[optB88-vdW on rev-vdW-DF2 geometries] bare RuAl(110), ordered monolayer of the thiol C8H18S (R-SH → RS* + ½ H2, R = octyl) (remark: not checked against measurements; r2SCAN+rVV10's magnetism here may be an artefact; a small difference, which magnifies errors): grafting energy per additional molecule between grafting densities of 3.19 and 3.99 nm⁻² (negative = favourable) = -3.1 eV, grafting energy per additional molecule between grafting densities of 3.99 and 5.32 nm⁻² (negative = favourable) = -2.2 eV
[r²SCAN+rVV10] Mo(110), with half a layer of O in threefold hollows (2×1), surface Mo atom (bonded to 2 O and 10 Mo, and to Cl of the adsorbate; 1.1 Å below the adsorbate-free surface's top heavy atom; one of 2 alike) beside reacted WCl5 (split into Cl4W (on Mo and O) and Cl (on Mo)), coverage 0.89 per nm² (remark: other products may be lower): shortest Mo-O bond distance = 2.03 angstrom, maximum bond distance r_max(Mo–O) = 2.08 angstrom, d_min(Mo–Mo) = 2.59 angstrom, length of the longest molybdenum–molybdenum bond = 3.19 angstrom, d(Mo–Cl_ads) = 2.74 angstrom
[PBEsol on HSE06 geometries] β-gallia (C2/m), complex of C on the O site and C on the O site, charge +1, spin 1/2, on the O site with 3 Ga at a mean 1.91 Å and the O site with 3 Ga at a mean 1.91 Å, about Ci symmetry, nucleus: O with 3 Ga at 1.83 to 1.92 Å, 2.9 Å from the atom with the most spin, mean of 2 alike: a_iso(¹⁷O) = -7.12 MHz, anisotropic ¹⁷O hyperfine coupling constant b (A∥ = a + 2b) = -2.42 MHz, ¹⁷O NQCC = 6.43 MHz, spin density integrated over the atom's Voronoi cell = 0.014 electrons
[HISS] threefold As with two Ga and one As neighbour, carrying a dangling bond, near the interface of Al2O3 on As-terminated GaAs(001), 1.2 Å into the GaAs from interface 1, the upper As-terminated (001) face of GaAs against Al2O3, total charge 0, reaction: among the atoms of As• + HCl, a step that breaks Cl-H and forms As-H (remark: one path at one site in one model; not checked against measurements): energy of the initial state relative to the neutral passivated site alone and a free H atom = -1.11 eV, energy of the final state relative to the neutral passivated site alone and a free H atom = -3.07 eV
[r²SCAN+rVV10] α-cristobalite SiO2(101) slab bearing 4.9 single silanols (≡Si-OH) per square nanometer of surface, band of the O-H stretch of OH bonded to Si (one mode per cell) at the reacting site before the step Zn-O-H* + HfCl4 → Zn-O-HfCl3* + HCl (earlier: ZnMe2 binds at O-H and loses Me as CH4, then H2O replaces the grafted group's Me with OH, releasing CH4), lateral cell size 1.6 nm²: d_avg of the bonds involved in the stretching mode = 0.964 angstrom, Cartesian interatomic force constant along the bond = 49.1 eV/Å²
[r2SCAN] polar orthorhombic HfO2 (space group 29) with cation-site La at 6.25% and compensating O vacancies on 1.56% of the O sublattice, (001) thin film, +1% epitaxial strain, one Hf30La2O63 SQS supercell, lowest unconstrained path found for ferroelectric switching of 32 f.u. (remark: not checked against measurements): polarization switching barrier = 35.1 meV per formula unit
[B3LYP-D4/C-PCM with 12 explicit outer waters] [As(H2PO4)2(OH)4]- in aqueous media, octahedral, singlet, ligand bound by 2 phosphoryl O, protonated at phosphoryl O ×4; ligand, in any protonation state: phosphate: mean coordination bond length ⟨As–O(phosphoryl)⟩ = 1.898 angstrom, mean As–O(hydroxo) distance = 1.824 angstrom, hydrogen-bond number NHB (donor: solute, acceptor: outer waters) = 5, no. of H-bonds accepted from outer H₂O = 6
[PBEsol on r²SCAN geometries] dimolybdenum carbide (Mo2C) (Pbcn), Os solute, chemical potentials bounded by the elemental phases or spontaneous vacancy formation, competing compounds not considered (remark: the same calculation in r2SCAN missed its lab check): equilibrium activation energy for diffusion by the Mo vacancy mechanism, relative to its most stable site (Mo-rich limit) = 5.42 eV, equilibrium activation energy Q for diffusion via Mo vacancies in the C-rich limit, measured from its lowest-energy site = 5.12 eV
[optB86b-vdW on r²SCAN geometries] molybdenum disilicide (MoSi2) (I4/mmm), In diffusion by exchange with a vacancy, on the Si sublattice, in a pair with one Si vacancy (remark: the same calculation in r2SCAN missed its lab check; may not be converged with the cell's size): extrinsic diffusion activation energy (fixed vacancy concentration) = 0.54 eV
[r2SCAN] a-In-Ga-O (cation ratio In:Ga = 1:5), In atom (bonded to 6 O; 3.72 Å from the defect) at an O vacancy (charge +2; the missing O was bonded to 3 Ga; nearest metals Ga at 1.6 Å, Ga at 2.0 Å, Ga at 2.1 Å, In at 2.9 Å and Ga at 3.6 Å) (remark: such values missed their lab check, which had only other elements; a learned potential made the glass): C_Q(¹¹⁵In) = -290 MHz, η (EFG) = 0.34
[LAK on r²SCAN geometries] amorphous 3:1:2 indium-gallium-zinc oxide, O atom (bonded to 3 In and 1 Zn; 2.97 Å from the defect) at an O vacancy (charge 0; the missing O was bonded to 3 In; nearest metals In at 1.9 Å, In at 1.9 Å, In at 2.3 Å, Zn at 3.5 Å and Zn at 3.5 Å) (remark: such values missed their lab check; a learned potential made the glass): oxygen-17 quadrupolar coupling C_Q = -2.45 MHz
[PBEsol ΔSCF on r²SCAN+rVV10 geometries] TiN(111), with a full layer of NH in the places of the next N, C atom (in C6H18HfN3; bonded to 3 H and N; one of 6 alike) of the adsorbed product of the step N-H* + Hf(NMe2)4 → N-Hf(NMe2)3* + HNMe2, coverage 1.08 per nm² (remark: not checked against measurements; an idealized termination; the product may have lower forms; the hole is probably overscreened in this small cell): core-level C 1s binding-energy shift (relative to C bonded to 3 H and N in gaseous Hf(NMe2)4, a mean over 8 such atoms, after adding the adsorbate-free surface's work function) = -2.57 eV
[r²SCAN+rVV10//rev-vdW-DF2] COOH adsorbed on Rh(211) precovered with 1.7 hfac per nm², 1.78 nm² cell, hfac: hexafluoroacetylacetonate (remark: the same calculation in rev-vdW-DF2 missed its lab check on clean surfaces; the layer has a lower arrangement that the search missed; the search may have missed a lower arrangement of the layer; the slab's lower magnetic state isn't used): formation energy w.r.t. H2O(g) + CH4(g) + H2(g) = 0.80 eV
[r2SCAN] C-substituted cubic BN (F-43m) ([C] = 2.7×10²¹ cm⁻³, 3.12% of N sites), ordered array of charge-neutral dopants, undoped r2SCAN cell parameters, dopant point group -43m (remark: not checked against measurements; another form is close in energy, and other methods may prefer it): Δ(E_VBM − EF) on switching on spin-orbit coupling for the pristine host in the rigid-band approximation (RBA) at the same p-type carrier density = 0.007 eV
[r2SCAN] ordered Hf0.5Zr0.5O2 (Pc), Ta on the Hf site, total spin moment of 1 μB in the -2 charge state and 0 μB in the -3 charge state (remark: one charge is never the lowest (negative U); a lower electronic state was found; the host also self-traps holes; such values missed their lab check): 0 K emission peak width (FWHM) for capture of a VBM hole by the -3 charge state = 0.38 eV
[HSE06 on r²SCAN geometries] a-In-Zn-O (cation ratio In:Zn = 2:1), Zn atom (neighbours O at 1.84, 1.88 and 1.92 Å; nearest metal Zn at 2.71 Å; 2.68 Å from the defect) at an O vacancy (charge +2; the missing O was bonded to 1 In and 3 Zn; nearest metals Zn at 1.8 Å, Zn at 2.0 Å, In at 2.7 Å, Zn at 2.7 Å and In at 3.3 Å) (remark: such values missed their lab check; a learned potential made the glass): ⁶⁷Zn NMR quadrupolar coupling parameter C_Q = 53.6 MHz, η (EFG) = 0.41
[LAK on r²SCAN geometries] a-Ga-Zn-O (cation ratio Ga:Zn = 1:5), O atom (bonded to 1 Ga and 3 Zn; 3.13 Å from the defect) at an O vacancy (charge 0; the missing O was bonded to 1 Ga and 2 Zn; nearest metals Ga at 1.5 Å, Zn at 1.5 Å, Zn at 2.2 Å, Zn at 3.2 Å and Zn at 3.6 Å) (remark: such values missed their lab check; a learned potential made the glass): oxygen-17 quadrupolar coupling C_Q = 1.65 MHz
[HSE06] YAG (Y3Al5O12) (Ia-3d), vanadium (V, which isn't a vacancy) on Y's site: closest vanadium–oxygen distance, charge state -1 = 2.16 angstrom, off-centre displacement of the V atom at charge -1 = 0.44 angstrom
[transition-state theory on PBEsol with r²SCAN+rVV10's prefactor] W adatom on pseudomorphic 2 ML Ru/Ir(111) (remark: not checked against measurements; the added element's arrangement is assumed): hopping rate per path in the easiest direction at 25 °C = 120 s⁻¹, hopping rate per path in the easiest direction at 100 °C = 14000 s⁻¹, hopping rate per path in the easiest direction at 250 °C = 3.2e+06 s⁻¹, hopping rate per path in the easiest direction at 400 °C = 6.5e+07 s⁻¹
[r²SCAN with semicore states] amorphous 2:1:3 indium-gallium-zinc oxide, In atom (bonded to 5 O at 2.05 to 2.27 Å), defect-free, melt-quenched sample 3 (remark: such values missed their lab check, which had only other elements; a learned potential made the glass): C_Q(¹¹⁵In) = -148 MHz
[HSE06] diamond-cubic germanium, complex of As on a lattice site and As on a lattice site, most favourable atomic arrangement for each defect charge (remark: the pair may not be bound): lowest eigenvalue of the elastic dipole tensor in charge state +1, with the Fermi level at the VBM (positive for lattice expansion) = 0.5 eV, elastic dipole P_mid (intermediate eigenvalue, positive for outward expansion of the crystal), charge +1, EF = VBM = 0.5 eV, P1 in the +1 charge state for EF = Ev (elastic dipole principal values ordered P1 ≥ P2 ≥ P3, positive for dilatation of the crystal) = 9.2 eV
[PBE0-D3(BJ)/SMD//B3LYP-D4] aqueous cleavage of the Si-N bond of Si(OSiH3)2(NH2)-NHSiH3 (a cluster model of silicon oxynitride) by HO2⁻ (keeping its O-O bond), 3 additional explicit water molecules, 1 M etchant, associative mechanism (remark: this method missed its lab check; the change with temperature is unreliable; probably overstates the barrier, as another protonated group would leave first; ωB97M-V's Si-N barriers are far below those from measured etch rates): log₁₀(k_TST/s⁻¹) per bond (80 °C, [etchant] = 1 M) = 4.8
[optB86b-vdW] bilayer of GaSe-type GaInTe2 (Te-In-Ga-Te from the bottom) on GaSe-type GaInTe2 (Te-Ga-In-Te from the bottom) in AbbA CbbC stacking, stacking listed bottom to top, anions in uppercase (remark: not checked against measurements): in-plane rigid-layer mode frequency = 13.0 cm⁻¹, out-of-plane rigid-layer mode frequency = 20.3 cm⁻¹
[HSE06 on r²SCAN+rVV10 geometries] polar orthorhombic Hf0.5Zr0.5O2 (space group 29) with cation-site Gd at 6.25% and compensating O vacancies on 1.56% of the O sublattice, (001) thin film, +2% epitaxial strain, one Hf15Zr15Gd2O63 SQS supercell, lowest unconstrained path found for ferroelectric switching of 32 f.u. (remark: not checked against measurements; the path passes a structure below both polar states; may be too low; its saddle is one of uniform reversal): polarization switching barrier = 6.1 meV per formula unit